DFT results

With DD-PBE0 on HSE06 geometries, we obtain for Cr(Al) in aluminum nitride (AlN) (charge -1, spin 2, about C3v symmetry, nucleus: Al with 4 N at 1.88 to 1.90 Å, 5.36 Å from the atom with the most spin, mean of 6 alike) (remark: the isotropic part lacks core polarization) an isotropic ²⁷Al HFCC of 0.30 MHz and a ²⁷Al anisotropic hyperfine constant b (A∥ = a + 2b) of 0.14 MHz.

Calculations on Mo(Al) in α-alumina (R-3c, rhombohedral) (charge 0, spin 3/2, about C3 symmetry, nucleus: Al with 6 O at 1.84 to 1.98 Å, 3.53 Å from the atom with the most spin, mean of 3 alike) with PBEsol on HSE06 geometries (remark: the isotropic part lacks core polarization) yield an isotropic ²⁷Al HFCC of 5.69 MHz and a ²⁷Al anisotropic hyperfine constant b (A∥ = a + 2b) of 0.63 MHz.